Calculated properties

[PBEsol] Co5Cu [P2/m, No. 10], +1.5% (010) biaxial strain: calculated band gap = 0.00 eV
[HSE06] Sr4In2Hg6Sn3Ge5 [Fmm2, No. 42]: calculated band gap = 0.00 eV